First-principles data

HSE gives rhombohedral HfTiNi3W in R3m a DOS near E_F (about ±0.4 eV) of 0.704 states/eV per atom, an isotropic shear modulus μ (Hill approximation) of 67.25 GPa, a Hill-averaged Young's modulus of 181.2 GPa, a maximum phonon frequency at Γ (simulation cell) of 333.9 cm⁻¹, a mixing energy relative to HfTiNi4 and HfTiW4 in the F-43m structure of 146.3 meV per atom and a Hill-averaged Poisson ratio of 0.347.

r²SCAN predicts that Bi3SbO2Se4 in Cm (remark: without LO-TO splitting) has a highest phonon wavenumber at q = 0 (without LO–TO splitting) of 543 cm⁻¹.

optB88-vdW predicts that tetragonal Sr4Sc4In3Ga in I4mm (+2% uniaxial deformation along [110], cell otherwise fixed) has a DOS near E_F (about ±0.4 eV) of 0.751 states/eV per atom.

r²SCAN predicts that tetragonal Sc3Ir2Ga in P4/mmm has a heat of formation of -0.99 eV/atom.

GGA-PBEsol gives tetragonal EuRhGa in P4/nmm an incompressibility of 61 GPa.

HSE predicts that tetragonal HfRh4Zn2Ga in P4/mmm has a lowest ω_opt(Γ) (< 0 if imaginary) of 117.1 cm⁻¹.

HSE gives Zn7S2Se2Te3 in R3m a calculated E_gap of 1.27 eV.

r²SCAN+SOC predicts that trigonal HfZr4MoN6 in P3m1 has a DOS near E_F (about ±0.4 eV) of 0.394 states/eV per atom.

r²SCAN+D3(BJ) predicts that CsMgAgS2 in Cmme has a heat of formation of -1.25 eV/atom.

N12 gives trigonal RbHgScF6 in P312 an electron band mass of 1.08 m_e.

GGA-PBEsol predicts that cubic CaYPdAg in F-43m has a resistivity ρ at 300 K of 11.1 μΩ·cm.

DD-PBE0 predicts that PbMg3SSe3 in Pmm2 has a calculated E_gap of 2.03 eV.

PET-MAD-S 1.6 (machine-learned potential) predicts that tetragonal AgZn2InS4 in I-42m has an elastic constant C44 of 30.36 GPa, a Hill-averaged Poisson ratio of 0.352, a longitudinal acoustic velocity (polycrystalline average) of 4.532 km s⁻¹, a polycrystalline transverse sound velocity of 2.164 km s⁻¹ and a Debye temperature Θ_D from the average sound velocity of 258.9 K.

SevenNet-l3i5 (machine-learned potential) predicts that cubic YZrZn2 in Fm-3m has an isotropic shear modulus μ (Hill approximation) of 29.36 GPa, a Hill-averaged Young's modulus of 78.45 GPa, an elastic constant C11 of 98.44 GPa, an elastic constant C12 of 70.52 GPa, an elastic constant C44 of 48.03 GPa and a Hill-averaged Poisson ratio of 0.336.

PET-OMAD-S (machine-learned potential) predicts that tetragonal NbCu3 in P4/mmm has an incompressibility of 150 GPa.

HSE predicts that trigonal Ga2AlBSb4 in P3m1 (ε_biax = +2% in the (0001) plane, all other strains zero) has a calculated E_gap of 0.00 eV.